When orthorhombic InAl2As3 [No. 36] is calculated with sX-LDA, the calculated largest eigenvalue gap in the neighborhood of the Fermi level is 1.645 eV and the calculated HOMO-LUMO gap is 1.645 eV.
When the (110) surface of LaHfRh2 [P4/mmm] (9.2 Å film) is calculated with r²SCAN+SOC, the WF is 3.16 eV.
We ran MACE-MPA-0 (machine-learned potential) on neutral O_i in orthorhombic HfNb2IrO8 [No. 65] (24-atom simulation cell, with respect to the elemental phases) and found that its ΔE_f is -0.41 eV.
When tetragonal Fe6Pt2PdNi [No. 99] is calculated with DFT (PBEsol), the formation energy from the elements is -0.05 eV/atom.
When a (11-20)-oriented trigonal TiMo2 surface [No. 164] (8.8-Å-thick slab) is calculated with r2SCAN meta-GGA, the average DOS within approximately ±0.2 eV of the Fermi level is 1.058 states/eV per atom.
When a (11-20)-oriented rhombohedral Ru2Ni2Cu3 surface [No. 160] (6.4-Å-thick slab) is calculated with AM05 (remark: doubtful), the WF is 4.23 eV.
We ran HSE06 hybrid DFT on the (0 0 1) facet of low cristobalite (silica) (7.0-Å-thick slab) and found that its average nearest-neighbor distance ⟨d_NN⟩ is 1.570 angstrom, its slab thickness between the outermost nuclei is 6.216 angstrom and its shortest interatomic distance is 1.508 angstrom.
When a (10-11)-oriented trigonal Ac2S2Te surface [No. 164] (11.1-Å-thick slab) is calculated with rev-vdW-DF2, the ionization potential is 3.11 eV.
When Ti_Sc in tetragonal ScGeTaO6 [No. 102] (1 of 4 replaced) is calculated with SCAN+rVV10 (remark: doubtful: it includes the strain energy of another functional's geometry), the substitution energy E_sub is 1.49 eV.
We ran HSE06 hybrid DFT on tetragonal Co3ZnGa2 [No. 123] and found that its average DOS within approximately ±0.4 eV of the Fermi level is 0.221 states/eV per atom.
We ran DD-PBE0 on ScNiAlO4 [Imma] (remark: not the ground state) and found that its calculated largest eigenvalue gap in the neighborhood of the Fermi level is 4.517 eV, its calculated HOMO-LUMO gap is 4.517 eV and its largest single-site spin moment (m_max) is 1.706 μB.
We ran HISS on a slab cut parallel to the (110) plane of Ir4Rh4Ni (around 11 Å in thickness, indices relative to the ordered structure's axes, outermost Ir exchanged for Pd) and found that its calculated band gap E_g is 0.00 eV.
We ran DFT (PBEsol) on Zr4AuGaN2 [P-6m2] and found that its K_0 is 164 GPa.
We ran r2SCAN meta-GGA on tetragonal MoRhPt [No. 107] and found that its volume is 14.7 Å^3/atom.
We ran HSE06 hybrid DFT on neutral V_Li in a sheet of LiSnBr3 (20-atom simulation cell) and found that its calculated largest eigenvalue gap in the neighborhood of the Fermi level is 2.137 eV, its calculated HOMO-LUMO gap is 0.465 eV, its total spin moment m_s of the cell is 1 μB and its largest single-site spin moment (m_max) is 0.272 μB.
We ran HSE06 hybrid DFT on Li_Si in orthorhombic Ru2Si [No. 62] (1 of 8 replaced) and found that its substitution energy E_sub is 3.18 eV.
We ran HSE06 hybrid DFT on neutral Al_Ge in orthorhombic Al5Ge [No. 65] (supercell of 36 atoms, under germanium-rich conditions) (remark: doubtful: it includes the strain energy of another functional's geometry) and found that its ΔE_f is -0.63 eV.
We ran rev-vdW-DF2 on As_Se (site 3 of 4) in triclinic RbSb2Se4 [No. 2] (1 of 24 replaced) (remark: doubtful: this method may have relaxed the cell to another structure than the given one) and found that its calculated largest eigenvalue gap in the neighborhood of the Fermi level is 0.698 eV.
When a slab cut parallel to the (001) plane of Ni4S (film thickness ~10 Å) is calculated with DFT (PBEsol), the calculated band gap E_g is 0.00 eV.
We ran HISS on a nanosheet of ZnBi2F12 and found that its calculated HOMO-LUMO gap is 5.236 eV.
When a (0 1 0)-oriented monoclinic Co7Ga3 surface [No. 12] (4.0-Å-thick slab) is calculated with DFT (PBEsol), the net magnetic moment μ is 0.94 μB per atom.
We ran HSE06 hybrid DFT on neutral Ir_Sn in tetragonal Sr5IrSnN2 [No. 123] (36-atom simulation cell) (remark: not the ground state) and found that its total spin moment m_s of the cell is 9.603 μB and its largest single-site spin moment (m_max) is 0.859 μB.
We ran DFT (PBEsol) on a slab cut parallel to the (10-11) plane of Ta6Al7 (film thickness ~13 Å) and found that its lattice parameter a is 5.101 angstrom, its unit-cell edge length b is 18.57 angstrom, its average nearest-neighbor distance ⟨d_NN⟩ is 2.629 angstrom and its thickness between the outermost atoms is 12.73 angstrom.
When monoclinic CdMg2S3 [No. 8] is calculated with DFT (PBEsol), the lattice parameter a is 7.030 angstrom, the unit-cell edge length b is 4.060 angstrom, the c-axis lattice parameter is 10.06 angstrom, the density is 3.060 g/cm³, the average nearest-neighbor distance ⟨d_NN⟩ is 2.459 angstrom and the Mg–neighbour distance averaged over the 4 closest atoms is 2.453 angstrom.
We ran DFT (PBEsol) on monoclinic MgZn2Se2Te [No. 8] and found that its volume is 25.5 Å^3/atom.
When a (0 1 0)-oriented monoclinic CsSnFBr2 surface [No. 11] (10.9-Å-thick slab) is calculated with DFT (PBEsol), the γ_surf is 0.21 J m⁻².
We ran vdW-DF-C09 on triclinic ordered Mo0.5W0.5O3 [No. 2] (remark: doubtful: it includes the strain energy of another functional's geometry) and found that its energy of mixing ΔE_mix (reference states: MoO3 and WO3, both in space group P21/m) is 2.784 meV per atom.
We ran r2SCAN meta-GGA on a (0 0 1)-oriented tetragonal ScFe4P2 surface [No. 136] (7.0-Å-thick slab) and found that its average DOS within approximately ±0.2 eV of the Fermi level is 0.424 states/eV per atom, its spin polarization around the Fermi energy is -36.51 % and its largest single-site spin moment (m_max) is 2.877 μB.
We ran BEEF-vdW on a neutral W vacancy (site 2 of 2) in HfWO5 [Pm] (28-atom cell) and found that its calculated largest eigenvalue gap in the neighborhood of the Fermi level is 1.305 eV and its calculated HOMO-LUMO gap is 0.000 eV.
When Bi_S (site 2 of 3) in triclinic Hg2Zn4S3Se3 [No. 1] (1 of 6 replaced) is calculated with DFT (PBEsol), the substitution energy E_sub is 2.41 eV.
We ran PET-OMAD-S (machine-learned potential) on orthorhombic CsK5S6 [No. 38] and found that its K_0 is 19 GPa.
We ran r2SCAN meta-GGA on Cd_Co in CaF2-type cobalt disilicide (1 of 16 replaced) and found that its lattice parameter a is 5.363 angstrom, its average bond length at the dopant site (8 nearest neighbors) is 2.596 angstrom and its relative change in volume per atom is 2.756 %.